At the rev-vdW-DF2//r2SCAN+rVV10 level, the reaction [C6H6N]* + HfCp(OMe)3 → OMe* + [C6H6N]Hf(C5H5)(OMe)2 (HfCp(OMe)3 = (cyclopentadienyl)trimethoxohafnium) at a full inhibitor layer of aniline (bound by aniline + OH* → C6H6N* + H2O; 4.2 per nm²), less one molecule per cell, on a-HfO2 with an OH site density of 6.7 sites/nm² (surface cell area 1.19 nm²) (remark: not checked against measurements; from a constrained structure, not a true saddle; one patch of a glass that a learned potential made; the products lie above the transition state) shows an ETS − E(separated reactants) of 0.12 eV.

At the rev-vdW-DF2//r2SCAN+rVV10 level, the reaction GaCl3 → GaCl2* + Cl* at a full inhibitor layer of butanethiol (bound by BuSH → C4H9S* + ½ H2; 5.6 per nm²), less one molecule per cell, on pristine TiN(100) (surface cell area 1.78 nm²) (remark: not checked against measurements; from a constrained structure, not a true saddle; other bonds change too; the reference layer relaxed to a lower form; the top may be a constrained point on the way into the layer) shows an ETS − E(separated reactants) of 0.16 eV and a ΔE‡ shift of the TS level by the inhibitor (inhibited − uninhibited, best site on each) of 2.96 eV.